First-principles data

Crystal	Symmetry	Case	Theory	Remark	Result
Cu2Al	P-3m1	(10-10) surface, 7.1 Å film	HISS	doubtful: the cells may differ in a second way, such as a distortion that only some of them made, so their differences needn't come from the stated change	E_vac − EF 4.45 eV
SrGe2P2	#166	2D sheet, 2-layer slab	rVV10	-	CBM depth below vacuum 3.93 eV
Ga3Al2Sb5	C2	(100) surface, 9.7 Å film	rev-vdW-DF2	-	CBM depth below vacuum 4.32 eV
iron aluminum silicide Fe2AlSi	#221	point defect Si_Al^× (8-fold site), relative to the pure elements, supercell of 32 atoms	r²SCAN+rVV10	-	energy of formation -0.52 eV